First-principles data

## (11-20) trigonal AlGaNP surface (P3m1), 5.2 Å film
PBEsol+D3(BJ) results
remark: doubtful: it includes the strain energy of another functional's geometry
surface energy per unit area: 1.11 J/m2

## TiNb3C2P2 (P3m1), (11-20) surface, 4.9 Å film
PBEsol results
surface energy per unit area: 2.72 J/m2

## (100) tetragonal AgKSe surface (P4/nmm), 8.9 Å film
PBEsol results
surface energy per unit area: 0.37 J/m2

## (010) eta-AuSn4 surface (Ccce), 5.9 Å film
PET-OMAD-S (machine-learned potential) results
surface energy per unit area: 0.37 J/m2

## (100) orthorhombic Br2CuLi4N surface (Immm), 9.1 Å film
HSE06 results
remark: doubtful: it includes the strain energy of another functional's geometry
surface energy per unit area: 0.74 J/m2

## Sc5IrIn4 (P4/mmm), (110) surface, 6.7 Å film
HSE06 results
remark: doubtful: it includes the strain energy of another functional's geometry
surface energy per unit area: 1.21 J/m2

## CoGaGe (F-43m), (110) surface, 11.8 Å film
HSE06 results
remark: doubtful: it includes the strain energy of another functional's geometry
surface energy per unit area: 1.34 J/m2

## (001) tetragonal C3Ta2W surface (I4/mmm), 13.2 Å film
PET-OMAD-S (machine-learned potential) results
surface energy per unit area: 1.39 J/m2

## (101) tetragonal BaGe2Rh2 surface (I4/mmm), 7.9 Å film
BEEF-vdW results
remark: doubtful: it includes the strain energy of another functional's geometry
surface energy per unit area: 1.10 J/m2

## Fe4Pt3Pd2 (C2/m), (001) surface, 7.7 Å film
EAM (force field) results
surface energy per unit area: 3.11 J/m2

## (10-10) hexagonal Cu4Hf3Si2 surface (P-62m), 16.2 Å film
HSE06 results
remark: doubtful: it includes the strain energy of another functional's geometry
surface energy per unit area: 2.38 J/m2

## (11-20) hexagonal AuCaSb surface (P6_3mc), 4.6 Å film
HSE06 results
remark: doubtful: it includes the strain energy of another functional's geometry
surface energy per unit area: 0.77 J/m2